DFT results

Q: What does DFT-PBEsol give for ordered Hg₀.₈Zn₀.₂S (R3m, no. 160)?
A: The calculated band gap is 0.00 eV.

Task: estimate the DFT-r2SCAN result for a 2D slab of Sc₂Se₂Te (biaxially strained in plane by +3.6%).
Answer: calculated smallest direct gap 1.852 eV

Task: estimate the SevenNet-l3i5 (machine-learned potential) result for ordered K₀.₅Li₀.₅NbO₃ (R3m, no. 160) (R3m chemical order, 70% hetero-pairs).
Answer: highest zone-centre vibration of the computed cell 883.9 cm⁻¹ and energy relative to the R3 order 189.7 meV/atom

Task: estimate the HSE06@PBE result for ordered Cd₀.₅Hg₀.₂₅Zn₀.₂₅S (P3m1, no. 156) (-2% [11-20] uniaxial strain).
Answer: calculated smallest direct gap 1.568 eV

Task: estimate the DFT-PBEsol result for sodium bismuth titanate (Fm-3m, no. 225).
Answer: volume 11.4 Å³/atom

Q: What does DFT (LDA) give for AlB₅N₆ (Amm2, no. 38) (external pressure of 4.5 GPa)?
A: The mean electron mass is 0.47 m_e.

Q: What does rSCAN give for a sheet of SnGeS2Se2 (remark: doubtful)?
A: The ionization energy is 6.55 eV.

Task: estimate the rVV10 result for L10 PtPd (P4/mmm, no. 123) (-1% biaxial strain parallel to (001)).
Answer: density of states within about 0.2 eV of the Fermi level 1.989 states/eV per atom, energy relative to the unstrained cell 1.951 meV/atom and mean in-plane stress, positive in tension -1.906 GPa

Q: What does DFT-PBEsol give for Sn2SiGeO8 (Cmmm) (at 4 GPa)?
A: The longest distance from Si to its first shell of neighbours is 1.839 Å and the change in volume is -1.700 %.

Q: What does revTPSS give for ordered InP₀.₅As₀.₅ (P-4m2, no. 115)?
A: The calculated smallest direct gap is 0.196 eV.

Q: What does DFT-PBEsol give for HfPtS₄ (hafnium platinum sulfide) (P-4m2, no. 115)?
A: The energy of formation is -0.56 eV/atom.

Task: estimate the HSE06@PBE result for SrMgS₂ (strontium magnesium sulfide) (R-3m, no. 166) (+2% [11-20] uniaxial strain).
Answer: calculated band gap 3.70 eV

Q: What does PET-OMat-S (machine-learned potential) give for intermetallic LaAu₃GaAl (P2/m, no. 10)?
A: The volume is 20.3 Å³/atom.

Q: What does GFN1-xTB (tight binding) give for ZrMoSe4 (P-6m2) (remark: doubtful: it relaxed to a cell whose proportions differ from the given one's by over 8%)?
A: The lowest optical phonon at the zone centre (negative if imaginary) is 10.91 cm⁻¹.

Q: What does DFT-PBEsol give for a 2D slab of GeSb₂STe₃ (uniaxial Δa/a0 = -1.6%, with a the shortest lattice vector) (remark: doubtful)?
A: The electron affinity is 4.17 eV.

Q: What does DFT-PBE give for hafnium silicate (R-3m, no. 166) (+1.5% biaxial strain parallel to (0001))?
A: The mean electron mass is 0.65 m_e.